DFT results

formula  system  theory  length of the new Ge-F bond in the product [Å]  length of the new Ge-H bond in the product [Å]
dimerized Ge(100)-(2×1) with one terminal Ge-H bond per dimer atom  etch step (*Ge)2(*GeH)Ge(CH3) + HF(g) → (*Ge)2GeF(CH3) + *GeH2 (HF breaking the Ge-Ge dimer bond), computational cell spanning 1.28 nm² in the surface plane  r2SCAN+rVV10  1.78  1.52